DFT results

BaRhIrZn [R3m] | r2SCAN | magnetization M: 0.1 Bohr magnetons per atom
NbNi4Pd [F-43m] | r2SCAN | magnetization M: 0.1 Bohr magnetons per atom
U6O11 [Cm] | r2SCAN+U | magnetization M: 0.8 Bohr magnetons per atom
Sr4Cu2Mn3O8Se2 [I4/mmm] | r2SCAN | magnetization M: 0.6 Bohr magnetons per atom
FeRh3Ga4 [P4/mmm] | r2SCAN | magnetization M: 0.0 Bohr magnetons per atom
Sc6NiRu [I4/mmm] | r2SCAN | magnetization M: 0.5 Bohr magnetons per atom
K3PaCl7 [Cm] | r2SCAN+rVV10 | magnetization M: 0.1 Bohr magnetons per atom
Cr2Ni6Ru [C2/m] | r2SCAN | magnetization M: 0.0 Bohr magnetons per atom
Cs4Ce3YSe8 [R-3m] | r2SCAN+rVV10 | magnetization M: 0.1 Bohr magnetons per atom
TiPdZn [Ama2] | r2SCAN | magnetization M: 0.0 Bohr magnetons per atom
La3FeSn [Pm-3m] | r2SCAN | magnetization M: 0.0 Bohr magnetons per atom
Zr4CoNiSb2 [Pm] | r2SCAN | magnetization M: 0.0 Bohr magnetons per atom
CaLa2In2 [P4/mbm] | r2SCAN | magnetization M: 0.2 Bohr magnetons per atom
K2Cu2NiF6 [C2/m] | r2SCAN+U | magnetization M: 0.0 Bohr magnetons per atom
MnUO4 [Imma] | r2SCAN+U | magnetization M: 0.8 Bohr magnetons per atom
MgV8(PO4)12 [P1] | r2SCAN+U | magnetization M: 0.1 Bohr magnetons per atom